Simulation summary

PET-MAD-S 1.6 (machine-learned potential) gives Zr2Si [Pnma] (+2.4% equibiaxial strain in (001)) an energy difference ΔE with respect to the unstrained lattice of 12.99 meV per atom and a mean in-plane stress (negative in compression) of 4.311 GPa.

vdW-DF-cx gives Ba2HfOS3 [Immm] (+0.5% biaxial strain in the (001) plane) an energy difference ΔE with respect to the unstrained lattice of 0.766 meV per atom and a mean in-plane stress (negative in compression) of 1.012 GPa.

PBEsol gives B2 IrAl [Pm-3m] (+1.5% biaxial strain in the (111) plane) an energy difference ΔE with respect to the unstrained lattice of 8.793 meV per atom and a mean in-plane stress (negative in compression) of 6.827 GPa.

PBEsol gives In2Al4P3Sb3 [P3m1] (-2% equibiaxial strain in (0001)) an energy difference ΔE with respect to the unstrained lattice of 8.684 meV per atom and a mean in-plane stress (negative in compression) of -2.543 GPa.